Computed values

## copper uranium iodide CuUI$_{6}$ [No. 5]
r2SCAN+U+rVV10 results
average partial charge on copper by Bader partitioning: 0.38 e
average partial charge on uranium by Bader partitioning: 1.96 e
average partial charge on iodine by Bader partitioning: -0.39 e

## Ba4IrGa3 [Pmm2]
DFT (r2SCAN) results
Ba 5p electron count per atom (filled states): 5.9
barycentre of the filled part of the Ba 5p band referenced to the Fermi energy: -14.15 eV
Ir 5d electron count per atom (filled states): 8.5
barycentre of the filled part of the Ir 5d band referenced to the Fermi energy: -2.07 eV
Ga 4s electron count per atom (filled states): 1.4
barycentre of the filled part of the Ga 4s band referenced to the Fermi energy: -6.08 eV

## Fe$_{6}$CoIr intermetallic [No. 65]
DFT (r2SCAN) results
net magnetic moment μ: 2.42 μ_B/atom

## Bi$_{2}$Ge$_{3}$Te$_{6}$ [No. 166]
r2SCAN+rVV10 shifted to the HSE06 gap results
calculated blueshift of the absorption onset from the bandgap: 0.04 eV
absorption threshold for vertical transitions at α = 10 μm⁻¹: 1.32 eV
α at 589 nm (direct transitions only): 140 per μm
ideal solar cell efficiency η (thickness L = 0.5 μm, direct absorption): 29.5 %

## copper titanium oxide Cu$_{3}$TiO$_{4}$ [No. 14]
r2SCAN+U results
V/N: 11.4 A^3/atom

## SnAs$_{3}$Te$_{6}$ [No. 11]
r2SCAN+rVV10 results
density of states at the Fermi level with spin-orbit coupling: 0.30 per eV per atom

## cesium potassium niobium bromide Cs$_{2}$KNbBr$_{6}$ [No. 12]
r2SCAN+rVV10 results
net magnetic moment μ: 0.20 μ_B/atom

## VGaAl$_{2}$ intermetallic [No. 139]
DFT (r2SCAN) results
reflectivity (450 nm): 56 %
reflectivity (550 nm): 58 %
reflectivity (633 nm): 55 %
reflectivity (650 nm): 54 %

## calcium silver germanide Ca$_{2}$Ag$_{2}$Ge [No. 12]
DFT (r2SCAN) results
(ρλ)_max (worst transport axis): 39.1 ×10⁻¹⁶ Ω m²

## Tl2UF8 [I4/mmm]
DFT (r2SCAN) results
formation energy: -2.97 eV per atom

## DyNiIn intermetallic [No. 189]
DFT (r2SCAN) results
CIE L*: 78
CIELAB a*: -4
CIELAB b* (+ yellow, − blue): 3
chroma (C*$_{ab}$): 5

## Ni$_{3}$Sb$_{2}$S$_{2}$ [No. 199]
DFT (r2SCAN) results
average volume of nickel atoms by Bader partitioning: 12.0 Å³
average volume of antimony atoms by Bader partitioning: 22.7 Å³
average volume of sulfur atoms by Bader partitioning: 19.5 Å³